First-principles data

compound; case; functional; remark; Cu–H bond length [Å]; minimum Cu–Cu bond length [Å]; d_max(Cu–Cu) [Å]
adsorbate-free Cu (100) facet; "surface Cu atom (bonded to H and 8 Cu; level with the adsorbate-free surface's top heavy atom; one of 4 alike) beside reacted HBr (split into Br (on Cu) and H (on Cu)), areal coverage of 0.99 per square nanometer"; r²SCAN+rVV10; other products may be lower; 1.86; 2.45; 2.53